When CaZnOS (space group P63mc) is calculated with r2SCAN+rVV10, the formation enthalpy is -2.1 eV/atom.
We ran HSE06 hybrid DFT on barite (barium sulfate) and found that its formation enthalpy is -2.4 eV/atom. In experiments on it, the formation enthalpy is -1473.2 kJ/mol, or -2.5448 eV/atom (298 K).